| crystal | system | theory | remark | result |
|---|---|---|---|---|
| SiH$_3$SiH$_2$SiH$_2$ adsorbed on Ni-terminated δ-Ni$_2$Si(100) (axes b < a < c) precovered with 13.4 Si per nm² | 1.05 nm² cell | rev-vdW-DF2 | the surface itself rearranges | shortest silicon-silicon bond from adsorbate to surface 2.35 Å; maximum Si-H bond length within the adsorbate 1.50 Å; maximum Si-Si bond length within the adsorbate 2.36 Å |
| SiH$_3$SiHSiH$_3$ on I-covered, Si-terminated TiSi$_2$(111) (C54 phase, I coverage 5.9 nm⁻²) | 1.36 nm² cell | rev-vdW-DF2 | the surface itself rearranges; the layer rearranges into a higher form than its reference, and a lower one may exist; the layer has a lower arrangement that the search missed | shortest silicon-silicon bond from adsorbate to surface 2.34 Å; nearest surface Ti distance from adsorbate Si 3.02 Å; nearest surface Ti distance from adsorbate H 2.12 Å; maximum Si-H bond length within the adsorbate 1.57 Å; maximum Si-Si bond length within the adsorbate 2.37 Å |
| SiH2CH3 adsorbed on Ni/Si-terminated NiSi(111) precovered with 2.6 PF3 per nm² | 1.16 nm² cell | rev-vdW-DF2 | the layer rearranges into a higher form than its reference, and a lower one may exist | shortest silicon-silicon bond from adsorbate to surface 2.36 Å; intra-adsorbate C–H bond length 1.10 Å; intra-adsorbate C–Si bond length 1.88 Å; intra-adsorbate Si–H bond length 1.50 Å |
| SiH$_3$SiHSiH$_3$ adsorbed on the Si-terminated (111) face of NiSi$_2$ after preadsorption of 1.7 PF$_3$ species per nm² | 1.15 nm² cell | rev-vdW-DF2 | an adsorbed state may be short-lived | shortest silicon-silicon bond from adsorbate to surface 2.35 Å; maximum Si-H bond length within the adsorbate 1.51 Å; silicon–silicon bond length in the adsorbate 2.35 Å |
| adsorbed SiCl on Si-terminated Mo$_3$Si(110) carrying 4.4 pre-adsorbed Cl per nm² | 1.35 nm² cell | rev-vdW-DF2 | - | shortest silicon-silicon bond from adsorbate to surface 2.48 Å; nearest surface Mo distance from adsorbate Si 2.50 Å; intra-adsorbate Si–Cl bond length 2.06 Å |
| SiH3SiHSiH3 adsorbed on Si-terminated NbSi2(10-12) precovered with 7.8 CH3O per nm² | 1.53 nm² cell | rev-vdW-DF2 | the surface itself rearranges; the layer rearranges into a higher form than its reference, and a lower one may exist | shortest silicon-silicon bond from adsorbate to surface 2.55 Å; nearest surface Nb distance from adsorbate Si 2.68 Å; nearest surface Nb distance from adsorbate H 1.90 Å; maximum Si-H bond length within the adsorbate 1.70 Å; maximum Si-Si bond length within the adsorbate 2.48 Å |
| SiF$_3$ on Si-terminated PtSi(011) (cell axes b < a < c) pre-covered with 10.1 Si/nm² | 1.58 nm² cell | rev-vdW-DF2 | - | shortest silicon-silicon bond from adsorbate to surface 2.33 Å; intra-adsorbate F–Si bond length 1.60 Å |